DFT results

LuNiGa2 [Cmcm, No. 63], crystal structure from r2SCAN, cell edges a, c, b in order of increasing length
functional: r2SCAN + SOC
resistivity–mean free path product for transport along a, constant-λ approximation: 11.6 ×10⁻¹⁶ Ω m²
ρλ along the b axis at constant λ: 19.9 ×10⁻¹⁶ Ω m²
c-axis ρ₀λ figure of merit in the constant-mean-free-path approximation: 22.4 ×10⁻¹⁶ Ω m²
ρλ (constant λ, from direction-averaged σ): 16.6 ×10⁻¹⁶ Ω m²

Ta2N [P-3m1, No. 164]
functional: hybrid DFT (HSE06)
remark: not checked against measurements
resistivity–mean free path product for transport along a, constant-λ approximation: 12.1 ×10⁻¹⁶ Ω m²
c-axis ρ₀λ figure of merit in the constant-mean-free-path approximation: 7.45 ×10⁻¹⁶ Ω m²
product of bulk resistivity and electron mean free path, averaged over current directions, with constant mean free path: 10.0 ×10⁻¹⁶ Ω m²

SrAg2Si2 [I4/mmm, No. 139]
functional: TASK
remark: not checked against measurements
resistivity–mean free path product for transport along a, constant-λ approximation: 17.6 ×10⁻¹⁶ Ω m²
c-axis ρ₀λ figure of merit in the constant-mean-free-path approximation: 12.4 ×10⁻¹⁶ Ω m²
product of bulk resistivity and electron mean free path, averaged over current directions, with constant mean free path: 15.4 ×10⁻¹⁶ Ω m²

SnTa3S6 [P63/mcm, No. 193], r2SCAN-relaxed structure
functional: DFT (PBEsol)
resistivity–mean free path product for transport along a, constant-λ approximation: 25.7 ×10⁻¹⁶ Ω m²
c-axis ρ₀λ figure of merit in the constant-mean-free-path approximation: 366 ×10⁻¹⁶ Ω m²
ρλ (constant λ, from direction-averaged σ): 37.3 ×10⁻¹⁶ Ω m²

Lu4Ru7Ge6 [Im-3m], r2SCAN structure
functional: DFT (PBEsol)
ρ₀ × λ, isotropic constant electron mean free path: 23.9 ×10⁻¹⁶ Ω m²

PtIn [C2/m, No. 12], r²SCAN geometry, b < c < a setting
functional: LAK
ρλ (constant λ, from direction-averaged σ): 15.8 ×10⁻¹⁶ Ω m²

LuIrSi [Pnma, No. 62], r²SCAN geometry, b < a < c setting
functional: r2SCAN + SOC
resistivity–mean free path product for transport along a, constant-λ approximation: 49.9 ×10⁻¹⁶ Ω m²
ρλ along the b axis at constant λ: 27.3 ×10⁻¹⁶ Ω m²
c-axis ρ₀λ figure of merit in the constant-mean-free-path approximation: 32.9 ×10⁻¹⁶ Ω m²
ρλ (constant λ, from direction-averaged σ): 34.4 ×10⁻¹⁶ Ω m²

WC-type NbN, r2SCAN-relaxed structure
functional: DFT (PBEsol)
resistivity–mean free path product for transport along a, constant-λ approximation: 53.9 ×10⁻¹⁶ Ω m²
c-axis ρ₀λ figure of merit in the constant-mean-free-path approximation: 79.0 ×10⁻¹⁶ Ω m²
ρλ (constant λ, from direction-averaged σ): 60.3 ×10⁻¹⁶ Ω m²

CuCo2S4 [Fd-3m], r2SCAN structure
functional: DFT (PBEsol)
ρ₀ × λ, isotropic constant electron mean free path: 21.0 ×10⁻¹⁶ Ω m²

MgAlSi [Pnma]
functional: hybrid DFT (HSE06)
remark: not checked against measurements
resistivity–mean free path product for transport along a, constant-λ approximation: 37.8 ×10⁻¹⁶ Ω m²
ρλ along the b axis at constant λ: 10.2 ×10⁻¹⁶ Ω m²
c-axis ρ₀λ figure of merit in the constant-mean-free-path approximation: 12.8 ×10⁻¹⁶ Ω m²
product of bulk resistivity and electron mean free path, averaged over current directions, with constant mean free path: 14.8 ×10⁻¹⁶ Ω m²

HfPtAl [P-62m, No. 189], r2SCAN-relaxed structure
functional: LAK
resistivity–mean free path product for transport along a, constant-λ approximation: 25.3 ×10⁻¹⁶ Ω m²
c-axis ρ₀λ figure of merit in the constant-mean-free-path approximation: 9.09 ×10⁻¹⁶ Ω m²
ρλ (constant λ, from direction-averaged σ): 15.9 ×10⁻¹⁶ Ω m²

anyuiite (AuPb2), r2SCAN-relaxed structure
functional: DFT (PBEsol)
resistivity–mean free path product for transport along a, constant-λ approximation: 14.4 ×10⁻¹⁶ Ω m²
c-axis ρ₀λ figure of merit in the constant-mean-free-path approximation: 17.1 ×10⁻¹⁶ Ω m²
ρλ (constant λ, from direction-averaged σ): 15.2 ×10⁻¹⁶ Ω m²